First-principles data

Calculations on a substitutional zinc impurity at the manganese site (Zn_Mn) (site 1 of 2) in tetragonal spinel Mn3O4 (16.7% Zn substitution) with DFT-PBE (remark: not the ground state) yield a calculated energy separation between the highest filled and lowest empty states of 0.199 eV.

Calculations on a neutral selenium-site vacancy (V_Se) in β-InSe (simulation box of 32 atoms) with HSE06@PBE yield a calculated energy separation between the highest filled and lowest empty states of 0.769 eV.